Computed values

PET-OMAD-S (machine-learned potential) run on Hf4CN2 [Cmme], at 10 GPa finished: volume = 12.7 Å³/atom
MACE-MPA-0 (machine-learned potential) run on Ge3SiO8 [Pmmm] finished: volume = 9.3 Å³/atom
PET-MAD-S 1.6 (machine-learned potential) run on ordered Sn0.125Ge0.875 [Amm2] finished: volume = 25.9 Å³/atom
SevenNet-0 (machine-learned potential) run on Mo7Fe [Im-3m] finished: volume = 15.5 Å³/atom